When the substitutional-interstitial Mg-C pair (Mg on the Ru site) in hexagonal Ru (P6_3/mmc) (96-site cell, d_pair = 3.29 Å, 3 host neighbors in common, CN(C–Ru) = 6) is calculated with RPBE on rescaled r2SCAN geometries (remark: not checked against measurements; the interaction reaches far, so further shells and periodic images may matter), the binding energy (positive if they attract) is 0.220 eV.
We ran PBEsol on rescaled r2SCAN geometries on the Rh-F complex formed by replacing two Cu atoms with one Rh and one F in cubic Cu (Fm-3m) (108-site supercell, r = 2.93 Å, lattice-site spacing 2.53 Å, no neighbours of the host in common) (remark: the same calculation in r2SCAN missed its lab check on indium's pairs in Cu and Ag) and found that its binding energy (positive if they attract) is -0.120 eV.